First-principles data

compound	system	theory	remark	nuclear stopping cross section (at 123 eV) [eV Å²]	nuclear stopping cross section (at 369 eV) [eV Å²]	nuclear stopping cross section (at 1230 eV) [eV Å²]	nuclear stopping cross section (at 3691 eV) [eV Å²]
neutral Sc atom interacting with a neutral Pt atom in vacuum	lowest-energy electronic solution found, classical scattering integral over the repulsive part of the pair potential, Sc impact on Pt at rest, energy as E_lab	scalar-relativistic r2SCAN	not checked against measurements	154	302	574	920